First-principles data

LDA gives Ga3RuMg2 in R-3m, #166 a density of states within about 0.4 eV of the Fermi level of 0.400 states/eV per atom.
r2SCAN predicts that BAl6N6As in R3m, #160 has a volume of 11.6 Å³ per atom.